{"formula": "(011) ZnGa2Sb2Te surface", "sg": "Imm2", "xc": "r2SCAN", "surface energy per unit area [J/m²]": 0.61}
{"formula": "BaHfAg4", "sg": "Pmma", "xc": "r2SCAN", "theoretical density [g/cc]": 8.36, "formation energy with respect to competing phases [meV atom⁻¹]": 26, "cohesion energy [eV atom⁻¹]": 3.47, "DOS at E_F [per eV per atom]": 0.38}
{"formula": "TaIr12In3B2", "sg": "R3m", "xc": "HSE06", "calculated energy gap [eV]": 0.00}
{"formula": "MgSnBi2", "sg": "P2/m", "xc": "r2SCAN+rVV10", "net magnetic moment μ [Bohr magnetons per atom]": 0.00}
{"formula": "MnPt2B", "sg": "R3m", "xc": "r2SCAN", "net magnetic moment μ [Bohr magnetons per atom]": 0.00}
{"formula": "Ca2AlAsO6", "sg": "P21/c", "xc": "HSEsol", "calculated minimum direct band gap [eV]": 5.06, "theoretical density [g/cc]": 4.71, "formation energy with respect to competing phases [meV atom⁻¹]": 57}
{"formula": "Cr5B3", "sg": "I4/mcm", "xc": "r2SCAN", "r2SCAN logarithmically averaged phonon energy ħω_log [meV]": 33.9, "London magnetic penetration depth of the defect-free crystal from r2SCAN [nm]": 54, "ξ_clean (r²SCAN) [nm]": 67, "spread of SC gap Δ(k) over the FS, r2SCAN [%]": 23, "electron–phonon coupling constant times mean square phonon energy in r2SCAN [meV²]": 824}
{"formula": "V2Mo3N6", "sg": "P6_3/mcm", "xc": "r2SCAN", "remark": "the magnetic order is undecided", "net magnetic moment μ [Bohr magnetons per atom]": 0.00}
{"formula": "Co5Pt2Ga", "sg": "Amm2", "xc": "r2SCAN", "formation energy per atom [eV atom⁻¹]": -0.09}
{"formula": "FeGaAlRhO6", "sg": "P3m1", "xc": "HSE06", "net magnetic moment μ [Bohr magnetons per atom]": 0.00}
{"formula": "MnCoGe2", "sg": "P2_1/m", "xc": "r2SCAN", "largest local moment [μB]": 3.63, "saturation magnetization [T]": 0.77, "absolute value of the spin polarization at E_F [%]": 47, "lowest energy among non-FM spin configurations, referenced to FM [meV per magnetic atom]": 9}
{"formula": "tristrontium aluminate (Sr3Al2O6)", "sg": "I4/mmm", "xc": "r2SCAN", "formation energy per atom [eV atom⁻¹]": -3.17, "experimental value": "Sr3Al2O6 (Pa-3): formation enthalpy = -3544.7 kJ/mol (298 K)"}
{"formula": "Fe4Ge3Si", "sg": "R3", "xc": "r2SCAN", "theoretical density [g/cc]": 7.90, "formation energy with respect to competing phases [meV atom⁻¹]": 163, "cohesion energy [eV atom⁻¹]": 4.33, "DOS at E_F [per eV per atom]": 0.34}
{"formula": "CuWF8", "sg": "P2_1", "xc": "r2SCAN+rVV10", "net magnetic moment μ [Bohr magnetons per atom]": 0.00}
{"formula": "Mo9Ge", "sg": "P2_1/m", "xc": "PBEsol", "net magnetic moment μ [Bohr magnetons per atom]": 0.00}
{"formula": "Nb15Al3Sn2", "sg": "P2/m", "case": "(010) surface", "xc": "r2SCAN", "surface energy per unit area [J/m²]": 2.13}
{"formula": "RhOF", "sg": "Pnma", "xc": "r2SCAN", "bulk modulus B [GPa]": 72}
{"formula": "DyNiPtO4", "sg": "P-1", "xc": "r2SCAN+U", "volume [Å^3/atom]": 12.2}
{"formula": "MgScZr2O5N", "sg": "P1", "xc": "r2SCAN", "net magnetic moment μ [Bohr magnetons per atom]": 0.00}
{"formula": "Fr3KPt2BiSb3", "sg": "Pmn2_1", "xc": "G₀W₀@r2SCAN (with r2SCAN's spin-orbit coupling added)", "calculated lowest direct G₀W₀ quasiparticle gap including SOC [eV]": 1.29, "calculated energy difference between the lowest direct and fundamental quasiparticle gaps (G₀W₀ including spin–orbit coupling) [eV]": 0.15}
{"formula": "Ga6AlAs7", "sg": "R3", "xc": "r2SCAN", "theoretical density [g/cc]": 5.05, "formation energy with respect to competing phases [meV atom⁻¹]": 1, "cohesion energy [eV atom⁻¹]": 3.39}
{"formula": "alpha-magnesium arsenide", "xc": "r2SCANh", "calculated minimum direct band gap [eV]": 2.28, "calculated E_gap with SO coupling [eV]": 2.19, "theoretical density [g/cc]": 3.14, "formation energy with respect to competing phases [meV atom⁻¹]": -243, "experimental value": "band gap = 2.6 eV (cubic), density = 3.148 g/cm³ (Mn2O3 type)"}
{"formula": "ZnFe2GeN4", "sg": "I-42m", "xc": "r2SCAN", "theoretical density [g/cc]": 5.62, "formation energy with respect to competing phases [meV atom⁻¹]": 43, "cohesion energy [eV atom⁻¹]": 4.43}
{"formula": "rock-salt RbF", "sg": "Fm-3m", "xc": "the RPA on a second structure type (on r2SCAN's orbitals)", "ΔE_RPA (zinc blende − this structure) [meV atom⁻¹]": 124, "unsigned energy difference vs. the zinc blende polymorph (RPA) [meV atom⁻¹]": 124}
{"formula": "SrBi2O6", "sg": "P-31m", "xc": "G0W0 with spin-orbit coupling", "calculated energy gap [eV]": 3.12, "experimental value": "optical gap = 2.0 eV (diffuse reflectance)"}
{"formula": "Mg9N2Te6", "sg": "P-4m2", "xc": "r2SCAN+rVV10", "theoretical density [g/cc]": 4.12, "cohesion energy [eV atom⁻¹]": 3.34}
{"formula": "MoGaAs", "sg": "Fdd2", "xc": "r2SCAN", "formation energy per atom [eV atom⁻¹]": -0.09}
{"formula": "SrZnTe2", "sg": "P2_1/c", "xc": "r2SCAN", "volume [Å^3/atom]": 34.3}
{"formula": "PdSiTeO6", "sg": "P312", "xc": "HSE06", "calculated energy gap [eV]": 3.53}
{"formula": "LaGeP2", "sg": "P1", "xc": "r2SCAN+rVV10", "formation energy per atom [eV atom⁻¹]": -0.80}
{"formula": "Mg2WH8", "sg": "I-42m", "xc": "r2SCANh", "formation energy per atom [eV atom⁻¹]": -0.20}
{"formula": "MoZn5", "sg": "Cmmm", "xc": "r2SCAN", "net magnetic moment μ [Bohr magnetons per atom]": 0.00}